Computed values

tetragonal TaAl3 (I4/mmm, No. 139), TiAl3-type (D022) structure, pulled in tension along [100] under a constant hydrostatic pressure of 8 GPa, other stresses allowed to relax, with stress and strain zeroed at the pressurized state by DFT (r2SCAN) → length of the most stretched Ta–Al bond at 12.5% tensile strain 2.976 Å